DFT results

SrBrCl in P4/nmm by DFT (r2SCAN) => formation energy from the elements -2.62 eV/atom
LiCa$_{2}$NpO$_{6}$ in No. 14 by DFT (r2SCAN) => formation energy from the elements -2.94 eV/atom